First-principles data

TaPbS2 (space group P63/mmc), (11-20) surface, 6.6 Å film
functional: MACE-MPA-0 (machine-learned potential)
surface energy: 1.0 J/m2

lead tin selenide (Pb4SnSe5) (space group R-3m), (11-20) facet, film 4.4 angstroms in thickness
functional: r²SCAN
remark: doubtful: it includes the strain energy of another functional's geometry
surface energy: 0.2 J/m2

gallium aluminum arsenide (GaAl2As3) (space group Imm2), (100) facet, film 4.0 angstroms in thickness
functional: MACE-MPA-0 (machine-learned potential)
surface energy: 0.6 J/m2

hexagonal close-packed Ni, (0001) facet, film 8.0 angstroms in thickness
functional: ADP (force field)
surface energy: 1.9 J/m2
measured: Ni (Fm-3m): mean surface energy 2.28 J/m²